Computed values

According to optB88-vdW, a Hf-on-Zr substitution in AgCoZr4 (P4/mcc) (on 1 of 16 sublattice sites) (remark: doubtful: it includes the strain energy of another functional's geometry) has an energy of substitution of 0.00 eV.
According to DFT-r2SCAN, the (001) surface of GeSi2 (I41/amd) (12.4 Å film, hydrogen-capped) has an E_vac − E_VBM of 4.97 eV.
According to DFT-r2SCAN, Ag9Ge2O8I (C2/m) has an a of 17.90 Å, a cell length b of 6.753 Å and a lattice parameter c of 5.702 Å.
According to DFT-HSE06, a Ti-on-Al substitution (site 1 of 2) in barium aluminum tantalate (R-3m) (on 1 of 4 sublattice sites) (remark: doubtful: it includes the strain energy of another functional's geometry) has an energy of substitution of 0.08 eV.
According to DFT-r2SCAN, a neutral Sc vacancy (site 1 of 2) in BiInSc4N2 (P-6m2) (32-atom cell, μ_i = μ_i(pure element)) (remark: doubtful) has an E_f of 2.19 eV.
At the DFT-r2SCAN level, Ge substituting for B in Al3B2As5 (I-4m2) (1 in 10) shows an a of 3.771 Å, a lattice parameter c of 27.20 Å, an average distance from the impurity site to the 4 nearest atoms of 2.493 Å and a relative change in volume per atom of 1.929 %.
At the DFT (LDA) level, a neutral Ga vacancy (site 1 of 4) in ordered Ga0.7Al0.3 (P-1) (30-atom supercell) shows an average DOS within approximately ±0.4 eV of the Fermi level of 0.398 states/eV per atom.
At the DFT-r2SCAN level, a Mn-on-Mo substitution in Al5Mo (P6322) (with 25% manganese) shows an a of 4.848 Å, a lattice parameter c of 8.776 Å, an average distance from the impurity site to the 12 nearest atoms of 2.728 Å and a relative change in volume per atom of -1.663 %.
At the DFT-r2SCAN level, an Ir-on-As substitution in luzonite Cu3AsS4 (on 1 of 4 sublattice sites) shows an average DOS within approximately ±0.4 eV of the Fermi level of 0.217 states/eV per atom.
According to PET-OMat-S (machine-learned potential), Zr4GaPN2 (P-6m2) has a Voigt–Reuss–Hill shear modulus of 88.73 GPa, a Young's modulus (Voigt–Reuss–Hill average) of 220.9 GPa, a c11 of 242.0 GPa, a c12 of 80.79 GPa, a c13 of 101.3 GPa and a c33 of 247.9 GPa.
According to DFT-HSE06, FeDySi (P4/nmm) has a total magnetic moment per atom of 1.85 μB per atom. In the lab, FeDySi (P4/nmm) shows a saturation moment per atom of 1.73 μB (PbFCl type).
At the TASK level, a (001) slab of CoSb2-type iridium pernitride (film thickness 6.9 Å) shows a calculated electronic band gap of 0.00 eV.
At the HSE06+D3 level, a nanosheet of ScSCl (Pmmn) (thickness of 2 layers) shows a calculated electronic band gap of 3.19 eV.
At the BEEF-vdW level, a (110) slab of Ga2InAs3 (C2221) (film thickness 16.5 Å) (remark: doubtful: it includes the strain energy of another functional's geometry) shows a specific surface energy of 0.67 J m-2.
According to DFT-PBEsol, a neutral Zr vacancy (site 3 of 3) in Zr3Hf3C2N4 (P3m1) (36-atom supercell) has an average DOS within approximately ±0.4 eV of the Fermi level of 0.238 states/eV per atom.
According to optB86b-vdW, a Bi-on-Sn substitution in Sn3Pt2 (R-3c) (on 1 of 18 sublattice sites) has an average DOS within approximately ±0.4 eV of the Fermi level of 0.424 states/eV per atom.
At the r²SCAN+SOC level, a (111) slab of Cu3Au-type Pt3Mg (film thickness 6.8 Å) shows a WF of 4.97 eV.
According to PBEsol+DMFT, L12 Ir3Ti (Pm-3m) has a largest long-lived d-shell local moment in the paramagnetic state of 0.000 μ_B and a largest instantaneous d-shell magnetic moment of 1.565 μ_B.
At the MACE-MPA-0 (machine-learned potential) level, GaIn2Mg6 (Immm) shows a bulk elastic modulus of 38 GPa.
At the PET-OMat-S (machine-learned potential) level, a neutral W vacancy (4-fold site) in RhW3B3 (Cmcm) (42-atom cell, μ_i = μ_i(pure element)) shows an E_f of 2.05 eV.
According to DFT-r2SCAN, a Hg-on-In substitution in wurtzite indium(III) arsenide (on 1 of 18 sublattice sites) has a calculated energy separation between the highest filled and lowest empty states of 0.000 eV.
According to DFT-PBEsol, Mg2Mn2Te3Se (Fmm2) (remark: not the ground state) has an effective mass of electrons of 1.69 m_0.
According to DFT-r2SCAN, P substituting for As (site 2 of 2) in In7As4Sb3 (R3) (1 in 8) has an energy of substitution of 0.10 eV.
At the DFT-PBEsol level, a neutral Rh vacancy in Rh3Ti5 (Im-3m) (in the rhodium-rich limit, using a cell of 32 atoms) shows an E_f of 2.86 eV.